First-principles data

crystal	symmetry	case	theory	average nearest-neighbor distance ⟨dNN⟩ [Å]	separation of the film's two opposite outermost atomic planes [Å]	min. internuclear distance [Å]
orthorhombic TiNiSi	Pnma	(100) surface, 9.1 Å film	DFT-PBEsol	2.356	8.790	2.216